DFT results

[PET-MAD-S 1.6 (machine-learned potential)] tetragonal TiCdMg2 in P4/mmm: isotropic shear modulus μ (Hill approximation) = 29.82 GPa, polycrystalline Young's modulus (Hill) = 77.23 GPa, elastic constant C11 = 78.67 GPa, elastic constant C12 = 59.47 GPa, elastic constant C13 = 49.53 GPa, elastic constant C33 = 90.38 GPa
[AM05] cubic FeTe in Fm-3m (remark: not the ground state): magnetic moment = 1.3 μB per atom
[r2SCAN] rhombohedral CdHg3S4 in R3m, uniaxial strain ε = +2.4% along [1-100]: mean transverse strain ε_trans = -0.903 %
[PBEsol] tetragonal Sn2TiO4 in P42/mbc: m_e* = 1.22 mₑ
[PBEsol] rhombohedral CsPtF6 in R-3m: N(E) within ~0.2 eV of E_F = 1.654 states/eV per atom, isotropic shear modulus μ (Hill approximation) = 5.23 GPa, polycrystalline Young's modulus (Hill) = 14.12 GPa, elastic constant C11 = 29.39 GPa, elastic constant C12 = 12.98 GPa, elastic constant C13 = 6.50 GPa
[PBE] orthorhombic K2CoAs2 in Cmcm: heat of formation = -0.3 eV per atom
[LDA] monoclinic C6Cl4O2 in P21/c: theoretical smallest direct gap = 1.326 eV
[rev-vdW-DF2] rhombohedral LaH2Br in R-3m, applied [11-20]–[0001] shear of +2.25%: m_e* = 2.77 mₑ
[r2SCAN] trigonal W5MoN6 in P3m1, (0001) biaxial strain, ε = -2%: volume per atom = 11 Å³ per atom
[PBEsol] monoclinic MnGe3SSe3 in Cm (remark: not the ground state): heat of formation = -0.3 eV per atom
[PET-OMat-S (machine-learned potential)] rhombohedral Ti3Te4 in R-3, (0001) biaxial strain, ε = -1%: strain energy E_s = 0.700 meV per atom, ⟨σ_∥⟩ (tension positive) = -0.393 GPa
[DD-r2SCANH] monoclinic MgCu2SiSSe3 in Cm, (001) biaxial strain, ε = -1.6%: theoretical E_gap = 2.5 eV